Calculated properties

Task: estimate the r2SCAN+rVV10 result for NaOH·3H₂O (space group P6₃, No. 173).
Answer: formation energy -1.16 eV per atom

Q: What does r2SCAN+U give for CoCr₃O₆ (space group R3̄, No. 148)?
A: The largest atomic moment is 2.40 μB, the magnetisation is 0.00 T and the lead of parallel spins over the best other order is -45 meV per magnetic atom.

Q: What does r2SCAN give for LiBaI₂Br (space group Cmcm, No. 63)?
A: The formation energy is -1.90 eV per atom.

Task: estimate the r2SCAN+U result for Mn2Mo3O9F4 (space group P1).
Answer: volume 13.7 Å³ per atom